Calculated properties

We ran r²SCAN+rVV10 on r²SCAN geometries on an extra Mg atom in amorphous Si3N4 (charge 0, mean over cells' lowest sites) (remark: not checked against measurements; a learned potential made the glass; the guest binds to a flaw of the glass in some cells) and found that its solution energy with respect to elemental bulk Mg is -1.28 eV and its solution energy relative to a free magnesium atom is -3.09 eV. When one Ne atom in fluorinated silicate glass (SiOF) containing 7 at.% F (Si36F8O68 cell) (min.-energy site, 1 cell, d(center–nearest atom) = 3.19 Å in pristine glass, min. contact d(Ne···O) = 3.19 Å) is calculated with r²SCAN on r²SCAN+rVV10 geometries (remark: not checked against measurements; the glass is a bond-switching model), the solution energy E_sol (gas-phase reference, negative = bound) is -0.07 eV. We ran r²SCAN+rVV10 on one Kr atom in B/P co-doped amorphous silica (3 B and 2 P per 14 Si, Si28B6P4O75 supercell) (min.-energy site, 1 cell, d(center–nearest atom) = 2.98 Å in pristine glass, min. contact d(Kr···O) = 3.12 Å) (remark: not checked against measurements; the glass is a bond-switching model) and found that its solution energy E_sol (gas-phase reference, negative = bound) is -0.23 eV and its solution-energy zero-point correction ΔE_ZPE is 0.01 eV. When magnesium interstitial in amorphous Ti42C17N41 (initial guess: largest voids, structure relaxed, mean across sites) is calculated with PBEsol on r²SCAN geometries (remark: not checked against measurements; a learned potential made the glass), the solution energy with respect to elemental bulk Mg is -1.02 eV. When the Cl_i defect in titanium disilicide [No. 70] (lowest-energy site, Cl kicks out Si and occupies its site, Cl coordinated by 5 Ti and 10 Si, host Si displaced off-lattice, Cl referenced to gas-phase Cl2) is calculated with PBEsol on rescaled r²SCAN geometries (remark: not checked against measurements), the energy of solution ΔE_sol (ZPE not included) is 3.53 eV and the zero-point-corrected dissolution energy (zero-point term from r²SCAN) is 3.55 eV. When the Co_C defect in titanium monocarbide [No. 225] (rich limits from the elemental reference phases or the onset of spontaneous vacancy formation, neglecting secondary compound phases) is calculated with r²SCAN (remark: not checked against measurements), the dissolution energy of Co from bulk Co (Ti-rich) is 3.52 eV and the dissolution energy of Co from bulk Co (C-rich) is 4.32 eV. We ran DD-PBE0 on r²SCAN geometries on lead interstitial in amorphous Al2O3 (+2 charge state, Fermi level at the middle of the gap, averaged over supercells using the most stable site in each) (remark: not checked against measurements; a learned potential made the glass; the glass settled further in some cells) and found that its solution energy relative to a free lead atom is -1.64 eV. We ran HSE06 on r²SCAN geometries on ordinary-density a-SiO2 from a bond-switching model, with one extra Cu atom (+1 charge state, Fermi level at the middle of the gap, averaged over supercells using the most stable site in each) (remark: not checked against measurements; the glass is a bond-switching model) and found that its solution energy relative to a free copper atom is -1.62 eV.